1. germanium (Ge), Pt at a substitutional site, at the measured lattice, charge +1, spin 1/2, about C3v symmetry, nucleus: Ge with 4 Ge at 2.45 Å, 7.97 Å from the atom with the most spin, mean of 3 alike: PBEsol on HSE06 geometries (remark: sensitive to the k-mesh; rough, as it's sensitive to the k-mesh; the isotropic part lacks core polarization) isotropic ⁷³Ge hyperfine constant -9.05 MHz, ⁷³Ge dipolar hyperfine constant T (A∥ = a_iso + 2T) -0.54 MHz